Calculated properties

Ga₃InB₂P₆ (P3m1), neutral P vacancy (V_P) (site 1 of 6), 36 atoms per supercell, pure elements as reference | DFT (LDA) (remark: doubtful: it includes the strain energy of another functional's geometry) | E_form: 2.76 eV